Computed values

According to r2SCAN, Sc$_{3}$Ir$_{6}$Al$_{2}$Ga$_{19}$ [P1] (pair in the far arrangement) has a DOS near E$_{F}$ (about ±0.4 eV) of 0.398 states/eV per atom.